First-principles data

With PET-OMAD-S (machine-learned potential), we obtain for NiAs-type TiS (+2.25% biaxial strain in the (0001) plane, other dimensions held) a strain energy of 11.91 meV atom⁻¹ and a ⟨σ∥⟩ (tension positive) of 5.638 GPa.

With Tersoff (force field), we obtain for Ge1 Si9 (space group I4̄) (-2.4% biaxial strain in the (001) plane, other dimensions held) a strain energy of 16.40 meV atom⁻¹ and a ⟨σ∥⟩ (tension positive) of -5.681 GPa.